Compound & System & Method & Remark & Result \\
\hline
Cl-passivated Si(001)-(2×1) & reaction H(g) + Cl* → HCl(g) (abstraction by a radical) at a surface Si atom, lateral cell area of 2.36 nm² & HSE06-D3(BJ)//r2SCAN+rVV10 & not checked against measurements & E$_{ads}$ before reaction (negative = bound) -0.02 eV; reaction energy from separated reactants to separated products -0.33 eV; pre-desorption reaction energy, from separated reactants to adsorbed products -0.54 eV; desorption energy E$_{des}$ (gaseous product) 0.21 eV \\
dried amorphous SiO2, with strained, exposed Si and 1.4 free OH per nm² & Al atom (bonded to O and 2 C, and to O of the surface) of intact adsorbed AlMe2(OiPr), coverage 0.69 per nm² & HSE06 ΔSCF on r2SCAN+rVV10 geometries & its lab check passed, but had no case like this; one small patch, and a learned potential made the glass; the surface is metastable, as it has a lower form; its calibration, in a metal, may not carry over; at best metastable, as a reacted form is lower & Al 2p3/2 BE (vs. E$_{vac}$ of the adsorbate-free surface, one-point calibration to experiment) 79.79 eV \\